Calculated properties

When Sr4Ga6O12Te (space group I-43m) (on the lattice of Sr4Al6O12Te) is calculated with MACE-MPA-0 (machine-learned potential), the lowest optical phonon at the zone centre (negative if imaginary) is -54.67 cm⁻¹.

We ran HSE06+D3(BJ) on ZrReS4 (space group Cm) and found that its lowest optical phonon at the zone centre (negative if imaginary) is 128.6 cm⁻¹.

We ran r2SCAN on Ga₅P₄Sb (space group Imm2, No. 44) ((100)-plane biaxial strain: -0.5%) and found that its lowest optical phonon at the zone centre (negative if imaginary) is 62.23 cm⁻¹.

When Pt₆AuAs (space group Fm3̄m, No. 225) (in the unit cell of Pt₆AuSb) is calculated with r2SCAN, the lowest optical phonon at the zone centre (negative if imaginary) is -128.0 cm⁻¹.